[r2SCAN on r2SCAN+rVV10 geometries] Ru(0001), with a quarter layer of O in hcp hollows (2×2), intact adsorbed SiH3(NMe2), coverage 0.99 per nm² (remark: at best metastable, as a reacted form is lower): work function of the adsorbate-covered surface = 4.29 eV
[r2SCAN on r2SCAN+rVV10 geometries] clean Cu(111) surface, intact adsorbed EtOH, adsorbed at an areal density of 1.14/nm²: work function of the adsorbate-covered surface = 3.83 eV
[r2SCAN on r2SCAN+rVV10 geometries] bare NiSi(010), in the setting Pnma, whose b is the shortest axis, reacted SiH3Cl (split into SiH3 (on Ni and Si) and Cl (on Si)), coverage 0.89 per nm² (remark: the thin slab distorts; the surface is metastable, as it has a lower form; other products may be lower): work function of the adsorbate-covered surface = 4.68 eV
[r2SCAN on r2SCAN+rVV10 geometries] bare Ir(111), adsorbed product of the step MoO2Cl2 → MoO2Cl* + Cl*, coverage 0.98 per nm² (remark: the product may have lower forms): work function of the adsorbate-covered surface = 5.46 eV